Calculated properties

r²SCAN+rVV10 run on δ-Sb₂Te, evaluated at temperature T = 600 K (remark: Its ground state's k-mesh showed a gap that its calculated bands lack, so these runs had an insulator's smearing and k-points, and their numbers may be far off) finished: 3rd-order/2nd-order force ratio in percent for thermal displacements with classical statistics = 27, 4ph percentage of the scattering rate of heat-carrying modes = 24, coherences' conductivity κ_C as a percentage of total lattice thermal conductivity = 17
DFT (r2SCAN) run on La₃AsO₃ in C2/m, evaluated at temperature T = 600 K finished: 3rd-order/2nd-order force ratio in percent for thermal displacements with classical statistics = 22, 4ph percentage of the scattering rate of heat-carrying modes = 13, coherences' conductivity κ_C as a percentage of total lattice thermal conductivity = 24
r²SCAN+U run on MnIn2TiO6 in R3, at 600 K finished: 3rd-order/2nd-order force ratio in percent for thermal displacements with classical statistics = 23, 4ph percentage of the scattering rate of heat-carrying modes = 12, coherences' conductivity κ_C as a percentage of total lattice thermal conductivity = 16
DFT (r2SCAN) run on arsenopyrite-type RuSbTe in P2₁/c, evaluated at temperature T = 600 K finished: 3rd-order/2nd-order force ratio in percent for thermal displacements with classical statistics = 17, 4ph percentage of the scattering rate of heat-carrying modes = 6, coherences' conductivity κ_C as a percentage of total lattice thermal conductivity = 2
DFT (r2SCAN) run on PdSb₂O₆ in P4₂/mnm, evaluated at temperature T = 600 K finished: 3rd-order/2nd-order force ratio in percent for thermal displacements with classical statistics = 20, 4ph percentage of the scattering rate of heat-carrying modes = 11, coherences' conductivity κ_C as a percentage of total lattice thermal conductivity = 3
r²SCAN+U run on Cu₃MgFe₂O₈ in R3̄m, evaluated at temperature T = 600 K finished: 3rd-order/2nd-order force ratio in percent for thermal displacements with classical statistics = 28, 4ph percentage of the scattering rate of heat-carrying modes = 9, coherences' conductivity κ_C as a percentage of total lattice thermal conductivity = 16
DFT (r2SCAN) run on BaMnPtO₆ in P312, evaluated at temperature T = 600 K finished: 3rd-order/2nd-order force ratio in percent for thermal displacements with classical statistics = 21, 4ph percentage of the scattering rate of heat-carrying modes = 14, coherences' conductivity κ_C as a percentage of total lattice thermal conductivity = 10
r²SCAN+U+rVV10 run on CdI2-type CoBr₂, evaluated at temperature T = 300 K finished: 3rd-order/2nd-order force ratio in percent for thermal displacements with classical statistics = 22, 4ph percentage of the scattering rate of heat-carrying modes = 8, coherences' conductivity κ_C as a percentage of total lattice thermal conductivity = 2
r²SCAN+rVV10 run on CrSeS in P63mc, at 600 K finished: 3rd-order/2nd-order force ratio in percent for thermal displacements with classical statistics = 22, 4ph percentage of the scattering rate of heat-carrying modes = 8, coherences' conductivity κ_C as a percentage of total lattice thermal conductivity = 0.00
r²SCAN+rVV10 run on ZnIn₂Se₂S₂ in C2, evaluated at temperature T = 600 K finished: 3rd-order/2nd-order force ratio in percent for thermal displacements with classical statistics = 28, 4ph percentage of the scattering rate of heat-carrying modes = 16, coherences' conductivity κ_C as a percentage of total lattice thermal conductivity = 4
r²SCAN+rVV10 run on Gd₇CoI₁₂ in P1, evaluated at temperature T = 300 K finished: 3rd-order/2nd-order force ratio in percent for thermal displacements with classical statistics = 21, 4ph percentage of the scattering rate of heat-carrying modes = 6, coherences' conductivity κ_C as a percentage of total lattice thermal conductivity = 14
r²SCAN+rVV10 run on Ba₂ZnAsN in P2₁/m, evaluated at temperature T = 300 K finished: 3rd-order/2nd-order force ratio in percent for thermal displacements with classical statistics = 21, 4ph percentage of the scattering rate of heat-carrying modes = 7, coherences' conductivity κ_C as a percentage of total lattice thermal conductivity = 4